Formula & Symmetry & Functional & Formation energy from the elements [eV/atom] & expt. \\
\hline
Ca2NiIrSn2 & Ibam & DFT (r2SCAN) & -0.54 & - \\
PtCoSc$_2$ & Fm$\bar{3}$m, No. 225 & DFT (r2SCAN) & -0.86 & - \\
Sc3Ni2Si3 & Cmcm & DFT (r2SCAN) & -0.90 & - \\
C$_5$H$_6$OS & P2$_1$/c, No. 14 & r2SCAN+rVV10 & -0.11 & - \\
Bi$_2$La$_3$Se & Immm, No. 71 & r2SCAN+rVV10 & -1.61 & - \\
NiTaZr & Fmmm, No. 69 & DFT (r2SCAN) & -0.26 & - \\
AuCuRhMn & I$\bar{4}$m2, No. 119 & DFT (r2SCAN) & -0.21 & - \\
CaMgTe2 & Pmmn & r2SCAN+rVV10 & -1.44 & - \\
Sn3Te3Se & P21/m & r2SCAN+rVV10 & -0.25 & - \\
AlCu$_2$La & R$\bar{3}$m, No. 166 & DFT (r2SCAN) & -0.34 & - \\
CaTaWO6 & P42nm & r2SCAN+U & -2.87 & - \\
ordered SrSn$_{0.25}$Si$_{0.75}$ & Pmm2, No. 25 & DFT (r2SCAN) & -0.58 & - \\
C$_{15}$H$_{12}$FN$_3$O$_2$ & P$\bar{1}$, No. 2 & r2SCAN+rVV10 & -0.18 & - \\
CrFrBr$_3$ & C2/m, No. 12 & r2SCAN+U+rVV10 & -1.43 & - \\
Y2CoPt4Ga3 & P-4m2 & DFT (r2SCAN) & -0.93 & - \\
Ti$_4$MnS$_8$ & C2/m, No. 12 & DFT (r2SCAN) & -1.49 & - \\
Sn$_4$CuPd$_3$Ba$_2$ & P$\bar{4}$m2, No. 115 & DFT (r2SCAN) & -0.65 & - \\
triclinic Na$_4$P$_4$O$_{12}$·4H$_2$O & - & DFT (r2SCAN) & -1.89 & NaH2PO4 (P21/c): formation enthalpy -1536.8 kJ/mol, or -1.991 eV/atom (298 K) \\
BiGaSr$_4$ & C2/c, No. 15 & DFT (r2SCAN) & -0.61 & - \\
Zr$_7$CeO$_{16}$ & P1, No. 1 & DFT (r2SCAN) & -3.71 & - \\
monoclinic Er1 In3 Sc2 Se6 & C2/m & r2SCAN+rVV10 & -1.40 & - \\
C$_{27}$H$_{20}$Br$_2$O$_3$ & P1, No. 1 & r2SCAN+rVV10 & -0.09 & - \\
Sn$_2$RuY$_6$ & P$\bar{6}$2m, No. 189 & DFT (r2SCAN) & -0.60 & - \\
Ir$_2$Ba$_2$As$_2$N & P$\bar{1}$, No. 2 & DFT (r2SCAN) & -0.74 & - \\
CrPdTe$_3$ & R$\bar{3}$, No. 148 & DFT (r2SCAN) & -0.31 & - \\
CdKBO$_3$ & P6$_3$/mmc, No. 194 & DFT (r2SCAN) & -2.02 & - \\
SrRh4Si4 & P42/nmc & DFT (r2SCAN) & -0.83 & - \\
BiMg$_4$RbSb$_2$ & P4/mmm, No. 123 & r2SCAN+rVV10 & -0.55 & - \\
SrSiO$_3$ (strontium metasilicate) & R$\bar{3}$c, No. 167 & DFT (r2SCAN) & -3.19 & SrSiO3 (C2/c): formation enthalpy -1633.9 kJ/mol, or -3.3868 eV/atom (298 K) \\
NiVAsO6 & P-31c & r2SCAN+U & -1.69 & - \\
IrTl$_2$F$_6$ & I4/mmm, No. 139 & DFT (r2SCAN) & -1.89 & - \\
NaPO3 & P-1 & DFT (r2SCAN) & -2.41 & (NaPO3)3 (Pnma): formation enthalpy -873 kcal/mol (298 K) \\